Within DFT-r2SCAN, Ba2SrMoO6 in P21/c is found to have an elastic constant (C46) of 4.3 GPa. Within DFT-r2SCAN, X1-Lu2SiO5 is found to have an elastic constant (C46) of -5.0 GPa. MgCr2F12 in P-1 was studied in r2SCAN+U+rVV10, where its elastic constant (C11) equals 43.8 GPa, its elastic constant (C12) equals 15.8 GPa, its elastic constant (C13) equals 10.9 GPa, its elastic constant (C22) equals 75.5 GPa, its elastic constant (C23) equals 18.2 GPa and its elastic constant (C33) equals 41.6 GPa. Ba2PN3 in P-1 was studied in DFT-r2SCAN, where its elastic constant (C24) equals -3.1 GPa, its elastic constant (C25) equals 3.4 GPa, its elastic constant (C26) equals 2.6 GPa, its elastic constant (C34) equals 16.7 GPa, its elastic constant (C35) equals -9.2 GPa and its elastic constant (C36) equals -0.7 GPa. MgRuZn4 in Immm was studied in DFT-r2SCAN, where its elastic constant (C11) equals 238 GPa, its elastic constant (C12) equals 71.3 GPa, its elastic constant (C13) equals 93.5 GPa, its elastic constant (C22) equals 213 GPa, its elastic constant (C23) equals 41.3 GPa and its elastic constant (C33) equals 222 GPa. LaPt2Sn2 in P2_1/m was studied in DFT-r2SCAN, where its elastic constant (C44) equals 27.8 GPa, its elastic constant (C55) equals 33.9 GPa, its elastic constant (C66) equals 14.8 GPa, its elastic constant (C15) equals 9.6 GPa, its elastic constant (C25) equals -3.4 GPa and its elastic constant (C35) equals 1.2 GPa. Within DFT-r2SCAN, VCr2Ru5 in Fmm2 is found to have an elastic constant (C11) of 398 GPa, an elastic constant (C12) of 158 GPa, an elastic constant (C13) of 199 GPa, an elastic constant (C22) of 451 GPa, an elastic constant (C23) of 143 GPa and an elastic constant (C33) of 415 GPa. ZrTi5C3 in C2/m was studied in DFT-r2SCAN, where its elastic constant (C11) equals 341 GPa, its elastic constant (C12) equals 89.7 GPa, its elastic constant (C13) equals 137 GPa, its elastic constant (C22) equals 357 GPa, its elastic constant (C23) equals 92.9 GPa and its elastic constant (C33) equals 332 GPa. monoclinic InVO4 in C2/m was studied in DFT-r2SCAN, where its elastic constant (C44) equals 22.1 GPa, its elastic constant (C55) equals 29.7 GPa, its elastic constant (C66) equals 77.0 GPa, its elastic constant (C15) equals -0.8 GPa, its elastic constant (C25) equals -0.1 GPa and its elastic constant (C35) equals -12.0 GPa. Within DFT-r2SCAN, SrAu11Ga in C2/m is found to have an elastic constant (C44) of 29.5 GPa, an elastic constant (C55) of 24.3 GPa, an elastic constant (C66) of 14.9 GPa, an elastic constant (C15) of -8.4 GPa, an elastic constant (C25) of -6.6 GPa and an elastic constant (C35) of -14.6 GPa. GdTa3O9 in C2/m was studied in DFT-r2SCAN, where its elastic constant (C46) equals -12.1 GPa. Within DFT-r2SCAN, C15 NaPt2 in Fd-3m is found to have an elastic constant (C11) of 212 GPa, an elastic constant (C12) of 103 GPa and an elastic constant (C44) of 87.9 GPa.